BEEF-vdW on rev-vdW-DF2 geometries gives an ordered monolayer of the sulfonic acid C4H10O3S (R-SO3H → RSO3* + H*, R = butyl, H* on a surface anion) on bare (100) surface of MgO (packing density 3.25 molecules/nm², 2 per supercell) (remark: this kind of calculation missed its lab check; such changes were mostly too negative) a change in work function after coating, taken as the vacuum-level step with band bending neglected of 1.39 eV.
BEEF-vdW on rev-vdW-DF2 geometries gives an ordered monolayer of the thiol C4H10S (R-SH → RS* + ½ H2, R = butyl) on clean Cu(110) (packing density 4.46 molecules/nm², 2 per supercell) (remark: this kind of calculation missed its lab check; without the metal adatoms that real thiolates bind; such changes were mostly too negative; a thicker slab binds a little more weakly) a Φ$_{coated}$ − Φ$_{uncoated}$ of -0.30 eV.
optB88-vdW on rev-vdW-DF2 geometries predicts that an ordered monolayer of the carboxylic acid C12H24O2 (R-COOH → RCOO* + H*, R = undecyl, H* on a surface anion) on bare rutile SnO2(110) (2.33 molecules per nm², 1 per cell) (remark: this kind of calculation missed its lab check; sensitive to the slab's thickness; such changes were mostly too negative) has a change in work function after coating, taken as the vacuum-level step with band bending neglected of -1.97 eV.
BEEF-vdW on rev-vdW-DF2 geometries gives an ordered monolayer of the carboxylic acid C8H8O2 (R-COOH → RCOO* + ½ H2, R = benzyl) on clean Ir(111) (packing density 5.24 molecules/nm², 2 per supercell) (remark: this kind of calculation missed its lab check; such changes were mostly too negative) a Φ$_{coated}$ − Φ$_{uncoated}$ of -1.94 eV.
r2SCAN+rVV10 on rev-vdW-DF2 geometries predicts that an ordered monolayer of the alkyne C10H18 (Ge-H* + R-C≡CH → Ge-CH=CHR*, R = octyl) on Ge(111), with one H on each top Ge atom (4.81 molecules per nm², 2 per cell) (remark: this kind of calculation missed its lab check; such changes were mostly too negative) has a change in work function after coating, taken as the vacuum-level step with band bending neglected of -1.09 eV.
r2SCAN+rVV10 on rev-vdW-DF2 geometries predicts that an ordered monolayer of the sulfonic acid C18H38O3S (R-SO3H → RSO3* + H*, R = octadecyl, H* on a surface anion) on bare (10-10) surface of GaN (packing density 4.06 molecules/nm², 2 per supercell) (remark: this kind of calculation missed its lab check; such changes were mostly too negative) has a change in work function after coating, taken as the vacuum-level step with band bending neglected of -0.02 eV.
BEEF-vdW on rev-vdW-DF2 geometries predicts that an ordered monolayer of the amine C6H7N (R-NH2 → RNH2*, R = phenyl) on clean Pd(111) (packing density 5.09 molecules/nm², 2 per supercell) (remark: this kind of calculation missed its lab check; r2SCAN+rVV10's magnetism here may be an artefact; such changes were mostly too negative; not every molecule is bonded to the surface; without spin, though the layer may be magnetic) has a Φ$_{coated}$ − Φ$_{uncoated}$ of -1.68 eV.
rev-vdW-DF2 gives an ordered monolayer of the carboxylic acid C13H10O2 (R-COOH → RCOO* + ½ H2, R = biphenyl-4-yl) on clean Pt(111) (packing density 3.75 molecules/nm², 1 per supercell) (remark: this kind of calculation missed its lab check; such changes were mostly too negative) a Φ$_{coated}$ − Φ$_{uncoated}$ of -1.98 eV.
BEEF-vdW on rev-vdW-DF2 geometries gives an ordered monolayer of the thiol C6H6S (R-SH → RS* + H*, R = phenyl, H* on a surface anion) on bare AlN(10-10) (2.59 molecules per nm², 2 per cell) (remark: this kind of calculation missed its lab check; such changes were mostly too negative) a change in work function after coating, taken as the vacuum-level step with band bending neglected of -0.57 eV.
rev-vdW-DF2 predicts that an ordered monolayer of the phosphonic acid C4H11O3P (R-PO(OH)2 → RPO3* + H2, R = butyl) on clean Al(111) (packing density 4.84 molecules/nm², 1 per supercell) (remark: this kind of calculation missed its lab check; such changes were mostly too negative; a thicker slab binds a little more weakly; the molecules pull a cation off the surface, and may etch it) has a Φ$_{coated}$ − Φ$_{uncoated}$ of -1.83 eV.
BEEF-vdW on rev-vdW-DF2 geometries gives an ordered monolayer of the phosphonic acid C8H19O3P (R-PO(OH)2 → RPO3H* + ½ H2, R = octyl) on unpassivated θ-TaN(0001), Ta-terminated (packing density 4.48 molecules/nm², 1 per supercell) (remark: this kind of calculation missed its lab check; such changes were mostly too negative) a Φ$_{coated}$ − Φ$_{uncoated}$ of -3.34 eV.
BEEF-vdW on rev-vdW-DF2 geometries predicts that an ordered monolayer of the aminosilane C15H36N2Si (O-H* + R-SiMe2(NMe2) → O-SiMe2R* + HNMe2, R = 11-aminoundecyl) on hydroxylated α-quartz SiO$_{2}$(0001) (9.7 geminal silanols/nm²) (packing density 1.95 molecules/nm², 2 per supercell) (remark: this kind of calculation missed its lab check; such changes were mostly too negative) has a change in work function after coating, taken as the vacuum-level step with band bending neglected of -0.85 eV.
BEEF-vdW on rev-vdW-DF2 geometries gives an ordered monolayer of the amine C6H7N (R-NH2 → RNH2*, R = phenyl) on clean wurtzite ZnO(10-10) (packing density 2.39 molecules/nm², 2 per supercell) (remark: this kind of calculation missed its lab check; such changes were mostly too negative) a change in work function after coating, taken as the vacuum-level step with band bending neglected of -1.52 eV.
r2SCAN+rVV10 on rev-vdW-DF2 geometries gives an ordered monolayer of the carboxylic acid C5H10O2 (R-COOH → RCOO* + ½ H2, R = butyl) on clean Ti(0001) (packing density 4.49 molecules/nm², 1 per supercell) (remark: this kind of calculation missed its lab check; r2SCAN+rVV10's magnetism here may be an artefact; such changes were mostly too negative; a carboxylate has bent over, and binds through its carbon too; without spin, though the layer may be magnetic) a Φ$_{coated}$ − Φ$_{uncoated}$ of -1.70 eV.
r2SCAN+rVV10 on rev-vdW-DF2 geometries gives an ordered monolayer of the alcohol C10H5F17O (R-OH → RO* + ½ H2, R = 1H,1H,2H,2H-perfluorodecyl) on clean Ru(0001) (packing density 3.17 molecules/nm², 2 per supercell) (remark: this kind of calculation missed its lab check; such changes were mostly too negative) a Φ$_{coated}$ − Φ$_{uncoated}$ of 0.05 eV.
optB88-vdW on rev-vdW-DF2 geometries predicts that an ordered monolayer of the amine C10H6F17N (R-NH2 → RNH2*, R = 1H,1H,2H,2H-perfluorodecyl) on uncoated rutile-phase GeO$_{2}$(110) (packing density 2.8 molecules/nm², 1 per supercell) (remark: this kind of calculation missed its lab check; sensitive to the slab's thickness; such changes were mostly too negative) has a change in work function after coating, taken as the vacuum-level step with band bending neglected of -1.38 eV.
r2SCAN+rVV10 on rev-vdW-DF2 geometries gives an ordered monolayer of the amine C10H6F17N (R-NH2 → RNH2*, R = 1H,1H,2H,2H-perfluorodecyl) on bare WC(0001), ending in W (3.42 molecules per nm², 1 per cell) (remark: this kind of calculation missed its lab check; such changes were mostly too negative) a Φ$_{coated}$ − Φ$_{uncoated}$ of -1.45 eV.
BEEF-vdW on rev-vdW-DF2 geometries gives an ordered monolayer of the carboxylic acid C12H24O3 (R-COOH → RCOO* + ½ H2, R = 11-hydroxyundecyl) on clean Au(111) (packing density 4.58 molecules/nm², 1 per supercell) (remark: this kind of calculation missed its lab check; such changes were mostly too negative; without the herringbone reconstruction) a Φ$_{coated}$ − Φ$_{uncoated}$ of -0.25 eV.
BEEF-vdW on rev-vdW-DF2 geometries gives an ordered monolayer of the thiol C18H38S (R-SH → RS* + H*, R = octadecyl, H* on a surface anion) on bare monoclinic ZrO2(001) (2.48 molecules per nm², 2 per cell) (remark: this kind of calculation missed its lab check; such changes were mostly too negative; the surface may rebuild to a lower form; includes a rearrangement of the surface) a change in work function after coating, taken as the vacuum-level step with band bending neglected of -0.52 eV.
rev-vdW-DF2 predicts that an ordered monolayer of the phosphonic acid C6H7O3P (R-PO(OH)2 → RPO3H* + ½ H2, R = phenyl) on clean Re(0001) (packing density 4.36 molecules/nm², 2 per supercell) (remark: this kind of calculation missed its lab check; such changes were mostly too negative) has a Φ$_{coated}$ − Φ$_{uncoated}$ of -2.70 eV.
r2SCAN+rVV10 on rev-vdW-DF2 geometries predicts that an ordered monolayer of the carboxylic acid C19H38O2 (R-COOH → RCOO* + ½ H2, R = octadecyl) on bare CoSi2(111), ending in a Si-Co-Si trilayer (packing density 5.47 molecules/nm², 2 per supercell) (remark: this kind of calculation missed its lab check; such changes were mostly too negative) has a Φ$_{coated}$ − Φ$_{uncoated}$ of -1.89 eV.
optB88-vdW on rev-vdW-DF2 geometries predicts that an ordered monolayer of the carboxylic acid C7HF5O2 (R-COOH → RCOO* + ½ H2, R = pentafluorophenyl) on bare (100) surface of TiN (packing density 2.8 molecules/nm², 1 per supercell) (remark: this kind of calculation missed its lab check; such changes were mostly too negative; noisy by about 0.05 eV) has a Φ$_{coated}$ − Φ$_{uncoated}$ of 1.18 eV.
BEEF-vdW on rev-vdW-DF2 geometries gives an ordered monolayer of the thiol C10H5F17S (R-SH → RS* + ½ H2, R = 1H,1H,2H,2H-perfluorodecyl) on bare Ni(111) (2.75 molecules per nm², 1 per cell) (remark: this kind of calculation missed its lab check; such changes were mostly too negative) a Φ$_{coated}$ − Φ$_{uncoated}$ of 0.11 eV.
optB88-vdW on rev-vdW-DF2 geometries gives an ordered monolayer of the alkene C14H28 (Si-H* + R-CH=CH2 → Si-CH2CH2R*, R = dodecyl) on Si(110), with one H on each top Si atom (4.79 molecules per nm², 2 per cell) (remark: this kind of calculation missed its lab check; such changes were mostly too negative) a change in work function after coating, taken as the vacuum-level step with band bending neglected of -0.72 eV.
optB88-vdW on rev-vdW-DF2 geometries predicts that an ordered monolayer of the aminosilane C16H21NSi (O-H* + R-SiMe2(NMe2) → O-SiMe2R* + HNMe2, R = biphenyl-4-yl) on 4H-polytype SiC(0001) with every topmost Si atom bearing one OH (packing density 2.44 molecules/nm², 1 per supercell) (remark: this kind of calculation missed its lab check; on the hexagonally stacked one of this polytype's two terraces; such changes were mostly too negative; the uncoated slab has two close forms, which differ in work function) has a change in work function after coating, taken as the vacuum-level step with band bending neglected of -0.07 eV.
optB88-vdW on rev-vdW-DF2 geometries gives an ordered monolayer of the thiol C11H25NS (R-SH → RS* + ½ H2, R = 11-aminoundecyl) on clean Mo(110) (packing density 4.77 molecules/nm², 1 per supercell) (remark: this kind of calculation missed its lab check; such changes were mostly too negative; noisy by about 0.05 eV) a Φ$_{coated}$ − Φ$_{uncoated}$ of -2.13 eV.
r2SCAN+rVV10 on rev-vdW-DF2 geometries predicts that an ordered monolayer of the phosphonic acid C12H24F3O3P (R-PO(OH)2 → RPO3H* + ½ H2, R = 12,12,12-trifluorododecyl) on bare Rh(111) (4.02 molecules per nm², 1 per cell) (remark: this kind of calculation missed its lab check; such changes were mostly too negative) has a Φ$_{coated}$ − Φ$_{uncoated}$ of -0.61 eV.
r2SCAN+rVV10 on rev-vdW-DF2 geometries gives an ordered monolayer of the aminosilane C10H16F9NSi (O-H* + R-SiMe2(NMe2) → O-SiMe2R* + HNMe2, R = 1H,1H,2H,2H-perfluorohexyl) on hydroxyl-terminated α-Al$_{2}$O$_{3}$(0001) (bridging OH, 15.3 nm⁻²) (packing density 2.04 molecules/nm², 2 per supercell) (remark: this kind of calculation missed its lab check; such changes were mostly too negative) a change in work function after coating, taken as the vacuum-level step with band bending neglected of 1.04 eV.
BEEF-vdW on rev-vdW-DF2 geometries predicts that an ordered monolayer of the thiol C12H26S (R-SH → RS* + ½ H2, R = dodecyl) on bare (100) surface of TiC (packing density 3.57 molecules/nm², 1 per supercell) (remark: this kind of calculation missed its lab check; such changes were mostly too negative) has a Φ$_{coated}$ − Φ$_{uncoated}$ of -1.69 eV.
rev-vdW-DF2 gives an ordered monolayer of the sulfonic acid C6H6O3S (R-SO3H → RSO3* + ½ H2, R = phenyl) on clean Ag(111) (packing density 3.97 molecules/nm², 2 per supercell) (remark: this kind of calculation missed its lab check; such changes were mostly too negative) a Φ$_{coated}$ − Φ$_{uncoated}$ of -1.12 eV.
BEEF-vdW on rev-vdW-DF2 geometries predicts that an ordered monolayer of the phosphonic acid C6H7O3P (R-PO(OH)2 → RPO3H* + H*, R = phenyl, H* on a surface anion) on uncovered (0001) surface of the hexagonal phase of La$_{2}$O$_{3}$ (packing density 2.99 molecules/nm², 2 per supercell) (remark: this kind of calculation missed its lab check; such changes were mostly too negative; protons moved, so the layer isn't quite the equation's product; includes a rearrangement of the surface) has a change in work function after coating, taken as the vacuum-level step with band bending neglected of -0.50 eV.
r2SCAN+rVV10 on rev-vdW-DF2 geometries gives an ordered monolayer of the carboxylic acid C5H10O2 (R-COOH → RCOO* + ½ H2, R = butyl) on uncoated W$_{2}$N(001) in the tetragonal β-Mo$_{2}$N structure type (packing density 5.46 molecules/nm², 1 per supercell) (remark: this kind of calculation missed its lab check; such changes were mostly too negative) a Φ$_{coated}$ − Φ$_{uncoated}$ of -1.52 eV.